When Hf7O8N4 (space group P1) (compare: mixture) is calculated with LDA against the same mixture, the E(compound) − E(competing-phase mixture) in DFT-LDA is 27 meV atom⁻¹. We ran LDA against the same mixture on PmSmN2 (space group R-3m) (compare: mixture) and found that its E(compound) − E(competing-phase mixture) in DFT-LDA is 1 meV atom⁻¹. When CaPb3Se4 (space group Pm-3m) (compare: mixture) is calculated with LDA against the same mixture, the E(compound) − E(competing-phase mixture) in DFT-LDA is 12 meV atom⁻¹. When Li2PtS2 (space group Immm) (compare: mixture) is calculated with LDA against the same mixture, the E(compound) − E(competing-phase mixture) in DFT-LDA is 127 meV atom⁻¹. When BaMo3O3N2 (space group P-4m2) (compare: mixture) is calculated with LDA against the same mixture, the E(compound) − E(competing-phase mixture) in DFT-LDA is 53 meV atom⁻¹. We ran LDA against the same mixture on Zn2BeCrN4 (space group I-4) (compare: mixture) and found that its E(compound) − E(competing-phase mixture) in DFT-LDA is 12 meV atom⁻¹. When K4TeI2 (space group P4122) (compare: mixture) is calculated with LDA against the same mixture, the E(compound) − E(competing-phase mixture) in DFT-LDA is 110 meV atom⁻¹. When chromium trioxide (CrO3) (space group Ama2) (compare: mixture) is calculated with LDA against the same mixture, the E(compound) − E(competing-phase mixture) in DFT-LDA is -122 meV atom⁻¹. We ran LDA against the same mixture on cubic potassium hexahydridosilicate (space group Fm-3m) (compare: mixture) and found that its E(compound) − E(competing-phase mixture) in DFT-LDA is -111 meV atom⁻¹. When Tl2Cu2SnS4 (space group Ibam) (compare: mixture) is calculated with LDA against the same mixture, the E(compound) − E(competing-phase mixture) in DFT-LDA is 46 meV atom⁻¹. When Rb2MoSe4 (space group Pnma) (compare: mixture) is calculated with LDA against the same mixture, the E(compound) − E(competing-phase mixture) in DFT-LDA is 58 meV atom⁻¹. When Ba2SrV2O8 (space group R-3m) (compare: mixture) is calculated with LDA against the same mixture, the E(compound) − E(competing-phase mixture) in DFT-LDA is 18 meV atom⁻¹. When Mg3TeSe2 (space group R3m) (compare: mixture) is calculated with LDA against the same mixture, the E(compound) − E(competing-phase mixture) in DFT-LDA is 55 meV atom⁻¹. We ran LDA against the same mixture on stumpflite (PtSb) (compare: mixture) and found that its E(compound) − E(competing-phase mixture) in DFT-LDA is -28 meV atom⁻¹. When NaVSiO5 (space group C2/c) (compare: mixture) is calculated with LDA against the same mixture, the E(compound) − E(competing-phase mixture) in DFT-LDA is 5 meV atom⁻¹. When SrUTi2O6 (space group Pmn21) (compare: mixture) is calculated with LDA against the same mixture, the E(compound) − E(competing-phase mixture) in DFT-LDA is 108 meV atom⁻¹. We ran LDA against the same mixture on Fr2GeRnF6 (space group I4/mmm) (compare: mixture) and found that its E(compound) − E(competing-phase mixture) in DFT-LDA is 33 meV atom⁻¹. We ran LDA against the same mixture on ZrPtSi (space group Pnma) (compare: mixture) and found that its E(compound) − E(competing-phase mixture) in DFT-LDA is -125 meV atom⁻¹. When NbNiB (space group Cmcm) (compare: mixture) is calculated with LDA against the same mixture, the E(compound) − E(competing-phase mixture) in DFT-LDA is 7 meV atom⁻¹. We ran LDA against the same mixture on bismuth copper oxytelluride (BiCuOTe) (space group P4/nmm) (compare: mixture) and found that its E(compound) − E(competing-phase mixture) in DFT-LDA is 29 meV atom⁻¹. We ran LDA against the same mixture on Ca2NF (space group I41/amd) (compare: mixture) and found that its E(compound) − E(competing-phase mixture) in DFT-LDA is -80 meV atom⁻¹. When YMgPd2 (space group Fm-3m) (compare: mixture) is calculated with LDA against the same mixture, the E(compound) − E(competing-phase mixture) in DFT-LDA is 29 meV atom⁻¹. We ran LDA against the same mixture on MgBe3SiC3 (space group P21/m) (compare: mixture) and found that its E(compound) − E(competing-phase mixture) in DFT-LDA is 54 meV atom⁻¹. When TlHgF3 (space group Pm-3m) (compare: mixture) is calculated with LDA against the same mixture, the E(compound) − E(competing-phase mixture) in DFT-LDA is 92 meV atom⁻¹.